Calculations on an O atom (bonded to 3 In and 1 Zn; to 3 In without the defect; 2.74 Å from the defect) at interstitial H (charge -1; as H on metal; nearest metals In at 1.8 Å, In at 2.7 Å, Zn at 2.9 Å, In at 2.9 Å and Zn at 3.5 Å) in amorphous In-Zn-O with In:Zn = 1:1 with LAK on r²SCAN geometries (remark: such values missed their lab check; a learned potential made the glass; the structure isn't a minimum in HSE06; usually not the lowest form at this charge) yield a C_Q(¹⁷O) of 4.28 MHz. Calculations on monoclinic (P21/c) Hf0.5Zr0.5O2 with Y on 6.25% of the cation sites and H on 3.12% of the anion sites (stress-free, one quasi-random Hf15Zr15Y2O62H2 cell) with DFT (LDA) (remark: not checked against measurements) yield a smallest of the three pseudocubic lattice parameters of 5.090 Å, a length of the middle pseudocubic axis of 5.159 Å and a longest pseudocubic axis of 5.251 Å. With r²SCAN molecular dynamics, we obtain for one impact of a neutral 50 eV Ar atom on dimerized Si(100) (2×1) with a single F chemisorbed on every dimer atom (incidence angle 55° to the normal, impact parameters 1.84 Å (F, 1.5 Å above the top) and 1.23 Å (F, 1.5 Å above the top), 0 K, depth zero at the highest host atom, positive inward, negative outward) (remark: one trajectory, not a mean) a kinetic energy (KE) of the substrate atoms at a simulation time of 26.2 fs of 1.00 eV, a kinetic energy (KE) of the substrate atoms at a simulation time of 30.5 fs of 1.27 eV, a kinetic energy (KE) of the substrate atoms at a simulation time of 42.4 fs of 14.27 eV, a kinetic energy (KE) of the substrate atoms at a simulation time of 53.2 fs of 19.07 eV, a kinetic energy (KE) of the substrate atoms at a simulation time of 107.4 fs of 17.28 eV and a kinetic energy (KE) of the substrate atoms at a simulation time of 257 fs of 11.10 eV. Calculations on W72Si18C10 in the amorphous state (from a melt-quench simulation) with DFT (PBEsol) (remark: a learned potential made the glass) yield a density of 16.1 g cm⁻³. Calculations on an ordered monolayer of the thiol C7H8S (R-SH → RS* + ½ H2, R = benzyl) on clean Ta(110) (3.72 molecules per square nanometre, with 2 in the computational cell) with BEEF-vdW on rev-vdW-DF2 geometries (remark: this kind of calculation missed its lab check; such changes were mostly too negative; a ring has leant over, and binds through its carbons) yield a work function shift ΔΦ on coating of -1.74 eV. With DFT (PBEsol), we obtain for a single Pt adatom on one layer of pseudomorphic Ru on Pt(111) (remark: the same calculation in r2SCAN+rVV10 missed its lab check on metal adatoms; the added element's arrangement is assumed) an adsorption energy relative to the free atom (negative = bound) of -6.595 eV. With DFT (r2SCAN), we obtain for the F_O defect in melt-quenched amorphous InGaZnO4 (quench rate: 270 K/ps) (O site, original bond lengths Ga–O 1.88 Å, In–O 2.18 Å, Ga–O 2.22 Å, In–O 2.30 Å, EF at the CBM, referenced to ½F2 and ½O2) (remark: a learned potential made the glass; not checked against measurements; one site in one model; may include the glass's own relaxation; includes a lasting rearrangement of the glass) a formation energy in charge state -1 of 0.05 eV. With LAK on r²SCAN geometries, we obtain for a Ga atom (bonded to 4 O; to 5 O without the defect; 3.33 Å from the defect) at interstitial H (charge -1; as a hydroxyl; nearest metals Zn at 2.5 Å, Zn at 2.6 Å, Zn at 2.7 Å, Zn at 2.8 Å and Zn at 2.9 Å) in amorphous Ga-Zn-O with Ga:Zn = 1:5 (remark: such values missed their lab check; a learned potential made the glass; metals trap two of the electrons, and in HSE06 such forms are almost never as stable as charge +1; includes a lasting rearrangement of the glass) a C_Q (e²qQ/h) of ⁷¹Ga of 19.6 MHz. With optB88-vdW//rev-vdW-DF2, we obtain for the decomposition of SiH2I2* to SiH2I* + I* over silicon-terminated NbSi2(10-12) with preadsorbed chlorine (9.1 atoms/nm²) (A = 1.53 nm²) (remark: the same calculation in rev-vdW-DF2 missed its lab check on clean surfaces' barriers; the surface itself rearranges; the layer rearranges into a lower form than its reference; it may split as it lands; the layer has a lower arrangement that the search missed; counts from the reactant's rearranged layer; the top may be too high, as its layer is in a higher form than the reactant's; the search may have missed a lower arrangement of the layer; may include a further rebuilding of the surface) an Ea from the adsorbed reactant of 2.79 eV. With hybrid DFT (HSE06), we obtain for interstitial O near the interface of amorphous HfO2 on amorphous InGaZnO4 (6.1 Å into the amorphous InGaZnO4 from interface 1, bonded to 1 In + 1 O + 1 Zn at charge 0, bonded to 3 Ga + 1 In at charge -2) (remark: one site in one model; one charge is only metastable; the glass itself may hold the carrier; this method missed its lab check; includes rebonding) a ΔQ (0/-1) of 13.8 amu^½ Å. Calculations on the etch step (*Ge)Si(OH)3 + H(g) → *Ge• + SiH(OH)3(g) (H• breaking the last Si-Ge back bond, from the Si side) on Ge(111) with one H on each top Ge atom (cell area 1.25 nm²) with HSE06-D3(BJ)//r²SCAN+rVV10 with a ωB97M-V cluster correction (remark: not checked against measurements) yield a reaction energy at infinite separation of both reactants and products of -1.09 eV, a reaction energy with products still adsorbed, relative to the separated reactants of -1.40 eV and a product desorption energy of 0.31 eV. With RPBE + defect scattering theory, we obtain for C in an interstitial position paired with an Al-site vacancy in Al2 La1 in Fd-3m (remark: not checked against measurements; probably only metastable against splitting into two defects) a residual resistivity per atomic percent in the dilute limit of 45.6 μΩ cm per at.%. With PW6B95-D3(BJ)//ωB97X-D3(BJ), we obtain for an intermediate structure in the gas-phase conversion of RhCl3 and N2H4 into Rh(NH2)2Cl3 by oxidative addition (singlet spin state, old bonds retained alongside the new) (remark: not checked against measurements; a ground state's spin is unsure) a H − H(separated reactants) at 298 K of -182.8 kJ/mol. With DFT (r2SCAN), we obtain for Ta substituting for Cu at the (211) twin boundary in θ-CuAl2 (substituting for Cu 3.1 Å from the boundary plane, one solute atom per 0.74 nm²) (remark: not checked against measurements; a lower, rearranged form isn't counted) an E_seg vs. substitutional solute in bulk CuAl2 (E_seg < 0: segregation favored) of -0.07 eV. Calculations on Al/Ru-terminated RuAl(110) with one outermost Al atom replaced by In with RPBE on rescaled rev-vdW-DF2 geometries (remark: the same calculation in rev-vdW-DF2 missed its lab check on pure metals) yield an In-on-Al defect formation energy E_f (chemical potentials: gas-phase InH3 − 3/2 H2 for In, elemental solid for Al) of -0.99 eV and an E_segr from a like site at 4.2 Å depth to this site (negative if exothermic) of -1.43 eV. Calculations on In on Hf's site next to Ti on Hf's site in monoclinic HfO2 in P21/c (in its lowest form at each charge) with hybrid DFT (HSE06) (remark: the pair may not be bound; not checked against measurements) yield an E(-1/-2) - E_VBM of 4.05 eV, a pressure coefficient of the energy separation from the VBM up to the (-1/-2) level of 23 meV/GPa and a pressure coefficient of EC − ε(-1/-2) of -23 meV/GPa.